{"compound": "Ru4Co4Si3Ge", "space_group": "Pm, monoclinic", "method": "LDA", "remark": "doubtful: it includes the strain energy of another functional's geometry", "ΔHf [eV per atom]": -0.3}
{"compound": "YPd2Sn", "space_group": "P63/mmc, hexagonal", "method": "r2SCAN+SOC", "ΔHf [eV per atom]": -0.9}
{"compound": "Li2BaSrSb2", "space_group": "P-3m1, trigonal", "method": "PBEsol", "ΔHf [eV per atom]": -1.0}
{"compound": "wolframite InTaO4", "space_group": "P2/c, monoclinic", "method": "r2SCAN+rVV10", "remark": "doubtful: it includes the strain energy of another functional's geometry", "ΔHf [eV per atom]": -2.7}
{"compound": "YWN3", "space_group": "C2/c", "method": "HSE06", "ΔHf [eV per atom]": -1.1}
{"compound": "Fr4Zn2Cd2Sb3As", "space_group": "Imm2, orthorhombic", "method": "r2SCAN", "ΔHf [eV per atom]": -0.4}
{"compound": "NbW2Mo", "space_group": "Fm-3m", "method": "HSE06", "remark": "doubtful: it includes the strain energy of another functional's geometry", "ΔHf [eV per atom]": -0.1}
{"compound": "RbNa2Au3BiSb", "space_group": "R3m", "method": "WC", "remark": "doubtful: it includes the strain energy of another functional's geometry", "ΔHf [eV per atom]": -0.3}
{"compound": "Hf3ZrCr2Mn6", "space_group": "R3m", "method": "PBEsol", "ΔHf [eV per atom]": -0.2}
{"compound": "Ga4P3Bi", "space_group": "P-43m, cubic", "method": "r2SCAN", "ΔHf [eV per atom]": -0.3}
{"compound": "Cu2ZnAl2", "space_group": "Pmmn, orthorhombic", "method": "HSE06", "remark": "doubtful: it includes the strain energy of another functional's geometry", "ΔHf [eV per atom]": -0.2}
{"compound": "Sc3PTe", "space_group": "P21/m", "method": "r2SCAN+SOC", "remark": "doubtful: it includes the strain energy of another functional's geometry", "ΔHf [eV per atom]": -1.3}
{"compound": "Bi2Sb2Te3", "space_group": "R-3m", "method": "HSE06", "remark": "doubtful: it includes the strain energy of another functional's geometry", "ΔHf [eV per atom]": -0.1}
{"compound": "SrAlGa5", "space_group": "P4mm, tetragonal", "method": "r2SCAN", "ΔHf [eV per atom]": -0.3}
{"compound": "Ga2GeSe", "space_group": "I-42d, tetragonal", "method": "HSE06", "ΔHf [eV per atom]": -0.4}
{"compound": "Rb2NaIrBr6", "space_group": "P-3m1, trigonal", "method": "HSE06", "ΔHf [eV per atom]": -1.4}